Computed values

According to HSE06 on r²SCAN geometries, an O atom (bonded to 3 Ga; 2.80 Å from the defect) at an O vacancy (charge 0; the missing O was bonded to 2 Ga and 1 Zn; nearest metals Ga at 1.4 Å, Ga at 1.5 Å, Zn at 2.1 Å, Zn at 3.1 Å and Ga at 3.1 Å) in amorphous Ga-Zn oxide (Ga:Zn = 2:1) (remark: such values missed their lab check; a learned potential made the glass) has a quadrupole coupling C_Q of ¹⁷O of 5.81 MHz.
At the TASK level, oxygen vacancy (V_O) close to the interface between amorphous La2O3 and amorphous SiO2 (z = 6.1 Å into a-La2O3 (z = 0 at interface 1), bonding neighbors: 4 La) (remark: one site in one model; includes a wider rearrangement of the stack; the same calculation in HSE06 missed its lab check) shows a transition level above valence band of amorphous La2O3 (0/-1) of 3.48 eV.
At the hybrid DFT (HSE06) level, an N vacancy with added 2 H near the interface of pseudomorphic Al0.25Ga0.75N on GaN(0001) (1.0 Å into the Al0.25Ga0.75N from interface 1, the Ga face, (0001), of GaN against Al0.25Ga0.75N) (remark: one site in one model) shows a net spin moment (charge state +2) of 1 μB and a largest Hirshfeld spin of one atom, on Ga (charge state +2) of 0.24 μB.
At the rev-vdW-DF2 level, gaseous V(C9H18N)4 (C9H18N has SMILES CC(C)(C)C(=[N-])C(C)(C)C) (from the crystal with space group Pnna, 4 formula units per primitive cell) shows a dipole moment of 0.00 D and a mean V-N bond length of 1.820 Å.